Calculated properties

## one V atom on a free-standing 1H-WS2 sheet with a WS3 vacancy complex cut from the top side, three S neighbours of the missing W being absent, relaxed adsorption geometry, approach from above
r2SCAN+rVV10 results
Bader charge on the V atom: 1.19 e
V magnetic moment (Hirshfeld): 0.37 μB
M_tot: 1 μB
minimum V–S separation: 2.26 angstrom
minimum V–W separation: 2.96 angstrom

## Ta2N [P-31m], vacancy-mediated vanadium diffusion, substitutional on the Ta site, paired with V_Ta
r²SCAN results
q_Bader(V) at the transition state: 0.90 e
magnetic moment of V at the transition state: 0 μB
relaxation volume at the saddle point: -4.9 Å3
shortest V–N separation in the transition-state geometry: 2.06 angstrom
shortest V–Ta separation in the transition-state geometry: 2.57 angstrom